Simulation summary

## RbTlTeBr6 in F-43m
HSE06 results
calculated direct band gap: 2.70 eV

## Ca3Pd4B4C3 in I4/mmm
r²SCAN+rVV10 results
volumetric mass density: 5.48 g/cc
decomposition energy (negative if stable): 223 meV/atom
cohesive energy: 5.52 eV atom⁻¹
DOS(E_F): 0.27 per eV per atom

## Na3NiO3 in P-3m1
r²SCAN results
volumetric mass density: 3.15 g/cc
decomposition energy (negative if stable): 71 meV/atom
cohesive energy: 3.66 eV atom⁻¹

## FeSnO2F2 in Cmmm
r²SCAN+U results
mean atomic volume: 12.3 A^3/atom

## CsAuO2 in Cmcm
HSE06 results
calculated direct band gap: 3.60 eV

## K3CuC4 in Pbam
r²SCAN results
magnetization M: 0.00 μB per atom

## CaNd2S2F4 in I4/mmm
PBE results
remark: 4f moments left out
magnetization M: 0.00 μB per atom

## NaTl2InF6 in R3
PBE0 results
magnetization M: 0.00 μB per atom